Calculations on Ni3OF5 [P1] with r²SCAN+U shifted to the HSE06 gap yield an energy at which direct absorption first reaches 1 per micrometre of 3.45 eV, a theoretical blueshift of the absorption onset from the bandgap of 0.54 eV, an energy at which direct absorption first reaches 10 per micrometre of 3.59 eV, a 589 nm absorption coefficient due to k-conserving transitions of 0.00 per μm and a theoretical maximum power conversion efficiency of a 0.5 μm thick solar cell from direct absorption of 3.0 %.
Calculations on Mg4Co5Te3O18 [C2/c] with r²SCAN+U shifted to the HSE06 gap yield an energy at which direct absorption first reaches 1 per micrometre of 4.00 eV, a theoretical blueshift of the absorption onset from the bandgap of 0.83 eV, an energy at which direct absorption first reaches 10 per micrometre of 4.72 eV, a 589 nm absorption coefficient due to k-conserving transitions of 0.00 per μm and a theoretical maximum power conversion efficiency of a 0.5 μm thick solar cell from direct absorption of 0.5 %.